TiNbO4 (space group Pc)
functional: r²SCAN+U
ρ: 5.01 g cm⁻³
formation energy ΔEcp relative to the most competing phases: -13 meV per atom